Calculated properties

When double perovskite LiSm2OsO6 is calculated with HSE06, the electronic dielectric constant is 4.62, the real part of the refractive index is 2.15, the double refraction is 0.072, the sub-bandgap reflectance is 0.133 and the αe is 15.5 Å³ per formula unit.

When Mg2CdZnSe4 [I-42m, No. 121] is calculated with r2SCAN and r2SCAN+rVV10 (remark: signs depend on the cell's orientation), the electronic term of the EO tensor element r63 is 1.54 pm/V and the electronic term of the EO tensor element r41 is 1.59 pm/V.